compound; symmetry; system; functional; remark; defect formation energy [eV]
Ir3Nb4Rh; Pmmm; V_Ir^{×} defect (next to 2 Ir, 8 Nb and 2 Rh), supercell size: 32 atoms, reference: pure elements; HSE06; doubtful: it includes the strain energy of another functional's geometry; 3.72
Cs2K2Sb2Zn; R-3m; V_Sb^{×} defect, supercell size: 28 atoms, reference: pure elements; r2SCAN; -; 2.92
La2AgAl7; P-4m2; neutral Al vacancy (site 5 of 5), 30-atom cell, from the pure elements; PET-OMat-S (machine-learned potential); -; 0.89
AcAsAuH; P3m1; Au_i^{×} defect, supercell size: 32 atoms, reference: pure elements; HSE06; doubtful: it includes the strain energy of another functional's geometry; 2.46